DFT results

Q: What does r2SCAN give for Fe6Ni2C (Fm-3m)?
A: The atomic volume is 11 Å3/atom.

Q: What does HSE06 give for K5CuSb2 (R-3m)?
A: The calculated band gap is 1.4 eV.

Q: What does HSEsol give for KAgTe2 (P4/mbm)?
A: The atomic volume is 33 Å3/atom.

Task: estimate the r2SCAN+rVV10 result for wurtzite-stannite Cu2ZnGeS4.
Answer: ΔHf -0.6 eV per atom

Task: estimate the r2SCAN+rVV10 result for Rb4I3Br (R-3m).
Answer: ΔHf -1.8 eV per atom

Q: What does r2SCAN+rVV10 give for Sn2P2Se6 (Pc)?
A: The ΔHf is -0.3 eV per atom.

Q: What does PBE give for MnFe2P6 (P2/m)?
A: The calculated band gap is 0.0 eV.

Q: What does r2SCAN+U give for YbCrO3 orthochromite?
A: The maximal altermagnetic spin-splitting energy is 0.12 eV, the mean altermagnetic band splitting is 0.012 eV and the energy gain of the most stable altermagnetic configuration over the lowest non-altermagnetic one is 0.3 meV per magnetic atom.

Q: What does r2SCAN+rVV10 give for AgPbTe2 (Fd-3m)?
A: The total magnetic moment per atom is 0.0 μ_B/atom.

Q: What does r2SCAN give for RbPa3O8 (Amm2) (no spin)?
A: The atomic volume is 18 Å3/atom.

Task: estimate the r2SCAN result for CaCoSi (P4/nmm).
Answer: theoretical density 3.86 g/cc, E_compound − E_competing phases 8 meV atom⁻¹, cohesive energy per atom 4.30 eV per atom and Fermi-level density of states 0.43 per eV per atom

Q: What does r2SCAN give for LiFe6PdN2 (Immm)?
A: The ΔHf is -0.2 eV per atom.

Q: What does the learned potential PET-OMATPES, at its own relaxed structure and not DFT's give for LiFeRhGe (F-43m)?
A: The volume after relaxation with a machine learning potential is 13.04 Å3/atom, the MLIP formation energy (MLIP-relaxed structures) is -0.376 eV per atom and the ML-potential decomposition energy (negative if stable, all structures relaxed with the same potential) is 82 meV atom⁻¹.

Q: What does r2SCAN give for Sc2Ni2Pb (P4/mbm)?
A: The ΔHf is -0.5 eV per atom.

Q: What does r2SCAN give for KGdTe2 (R-3m)?
A: The shear modulus G is 18.5 GPa and the elastic modulus is 46 GPa.

Task: estimate the r2SCAN result for Mn2Ge (Fm-3m).
Answer: maximum on-site magnetic moment 3.98 μB, volume magnetization μ0M 0.00 T and FM stabilisation energy against the most favourable competing order -265 meV per magnetic atom

Q: What does PBE give for Cs2CuMnCl6 (I4/mmm)?
A: The ΔHf is -1.4 eV per atom.

Task: estimate the HSE06 result for Rb2NaTlW2O8 (P-3m1).
Answer: calculated band gap 6.1 eV

Task: estimate the r2SCAN+U+rVV10 result for LiMnGe2O6 (Pmna).
Answer: FM stabilisation energy against the most favourable competing order -2 meV per magnetic atom

Task: estimate the r2SCAN+rVV10 result for LiLa2FeO6 (R-3).
Answer: atomic volume 11 Å3/atom

Q: What does r2SCAN give for Cu2NiO3 (C2/m)?
A: The total magnetic moment per atom is 0.0 μ_B/atom.

Task: estimate the r2SCAN result for Fe3O4F (Cc).
Answer: maximum on-site magnetic moment 3.81 μB, volume magnetization μ0M 0.00 T and FM stabilisation energy against the most favourable competing order -278 meV per magnetic atom

Task: estimate the r2SCAN+rVV10 result for AgYTe2 (P3m1).
Answer: theoretical density 5.99 g/cc, E_compound − E_competing phases 31 meV atom⁻¹ and cohesive energy per atom 4.18 eV per atom
Experimentally, AgYTe2 (P3m1) has a density of 6.6 g/cm³ (trigonal, CuScS2 type, X-ray).

Task: estimate the r2SCAN result for TiMnSn (Cmmm).
Answer: maximum on-site magnetic moment 3.74 μB, volume magnetization μ0M 0.54 T and magnitude of the spin polarisation P at the Fermi energy 1 %